{"formula": "AlGa3B4N4P4", "sg": "P-6m2", "case": "+3% biaxial strain in the (0001) plane, other dimensions held", "xc": "PBE+D3(BJ)", "mean NN distance [Å]": 1.889, "minimum first-shell distance around Ga [Å]": 1.905, "largest Ga–ligand distance in the first coordination shell [Å]": 1.911}
{"formula": "Lu₆ZnInC₂", "sg": "P4/mmm", "case": "[001], [110] shear strain component = +0.75%", "xc": "PBEsol", "mean NN distance [Å]": 2.543, "minimum first-shell distance around In [Å]": 3.323, "largest In–ligand distance in the first coordination shell [Å]": 3.350}
{"formula": "stibnite-type Bi₂S₃", "case": "+2.4% (001) biaxial strain, out-of-plane dimension fixed", "xc": "r²SCAN+D3(BJ)", "mean NN distance [Å]": 2.649, "minimum first-shell distance around S [Å]": 2.593, "largest S–ligand distance in the first coordination shell [Å]": 3.094}
{"formula": "TaMoSe₄", "sg": "P6̄m2", "case": "[112̄0] axis strained by +1.6%, remaining dimensions unchanged", "xc": "rev-vdW-DF2", "mean NN distance [Å]": 2.569, "minimum first-shell distance around Se [Å]": 2.551, "largest Se–ligand distance in the first coordination shell [Å]": 2.598}
{"formula": "BiAsSe₂Te", "case": "2D sheet", "xc": "PBEsol", "mean NN distance [Å]": 2.819, "height difference Δz between the highest and lowest atoms [Å]": 6.799, "lattice constant a [Å]": 4.010, "⟨d⟩ from the Bi site to its 6 NNs [Å]": 2.934}
{"formula": "corundum V2O3", "sg": "R-3c", "case": "+2.4% uniaxial strain along [0001], other dimensions held", "xc": "PBEsol", "mean NN distance [Å]": 1.967, "minimum first-shell distance around O [Å]": 1.967, "largest O–ligand distance in the first coordination shell [Å]": 2.024}
{"formula": "AuInSTe", "sg": "I2₁2₁2₁", "case": "constrained to the AgInSTe lattice", "xc": "PBEsol", "mean NN distance [Å]": 2.564, "⟨d⟩ from the Au site to its 4 NNs [Å]": 2.610}
{"formula": "Hg₂B₂O₅", "sg": "P1̄", "case": "constrained to the Cd₂B₂O₅ lattice", "xc": "PBE", "mean NN distance [Å]": 1.520, "⟨d⟩ from the Hg site to its 6 NNs [Å]": 2.456}
{"formula": "Hg₃PO₄Br", "sg": "P2₁3", "case": "constrained to the Hg₃PO₄Cl lattice", "xc": "PBEsol", "mean NN distance [Å]": 1.926, "⟨d⟩ from the Br site to its 3 NNs [Å]": 2.837}
{"formula": "alpha-TiO", "sg": "C2/m", "case": "+2% (001) biaxial strain, out-of-plane dimension fixed", "xc": "r²SCAN", "mean NN distance [Å]": 2.070, "minimum first-shell distance around O [Å]": 1.994, "largest O–ligand distance in the first coordination shell [Å]": 2.155}
{"formula": "LiAgSn₂", "sg": "P3̄m1", "case": "constrained to the LiCuSn₂ lattice", "xc": "PBE", "mean NN distance [Å]": 2.775, "⟨d⟩ from the Ag site to its 8 NNs [Å]": 2.786}
{"formula": "InAlO₃", "sg": "R32", "case": "constrained to the InGaO₃ lattice", "xc": "PBE", "mean NN distance [Å]": 2.034, "⟨d⟩ from the Al site to its 6 NNs [Å]": 2.014}
{"formula": "Cr3AlN", "sg": "Pm-3m", "case": "on the lattice of Cr3GaN", "xc": "PBEsol", "mean NN distance [Å]": 2.045, "⟨d⟩ from the Al site to its 12 NNs [Å]": 2.671}
{"formula": "ZrPtS₂Se₂", "sg": "C2/m", "case": "+1% (100) biaxial strain, out-of-plane dimension fixed", "xc": "PBE+D3(BJ)", "mean NN distance [Å]": 2.497, "minimum first-shell distance around Se [Å]": 2.561, "largest Se–ligand distance in the first coordination shell [Å]": 2.694}
{"formula": "Ti", "sg": "Fm3̄m", "case": "[110] axis strained by +1.6%, remaining dimensions unchanged", "xc": "PBEsol", "mean NN distance [Å]": 2.867, "minimum first-shell distance around Ti [Å]": 2.867, "largest Ti–ligand distance in the first coordination shell [Å]": 2.913}
{"formula": "Ba₃ZrSn₂O₉", "sg": "Pmmm", "case": "constrained to the Ba₃ZrTi₂O₉ lattice", "xc": "PBE", "mean NN distance [Å]": 2.212, "⟨d⟩ from the Sn site to its 5 NNs [Å]": 2.046}